DFT results

DD-PBE0 on HSE06 geometries run on monoclinic ZrO2, vanadium-for-zirconium substitution, charge -1, spin 1, about C1 symmetry, nucleus: Zr with 7 O at 2.08 to 2.27 Å, 3.42 Å from the atom with the most spin (remark: hardly checked against measurements for such a metal; the isotropic part lacks core polarization) finished: axial ⁹¹Zr hyperfine coupling b (A∥ = a + 2b) = -0.28 MHz